| Crystal | Symmetry | Theory | Longitudinal sound velocity v_l (polycrystalline) [km s⁻¹] | Speed of sound (shear waves, polycrystal) [km s⁻¹] | Debye temperature derived from elastic moduli [K] |
|---|---|---|---|---|---|
| cubic YScAgIn | F-43m | SevenNet-l3i5 (machine-learned potential) | 3.635 | 1.506 | 176.0 |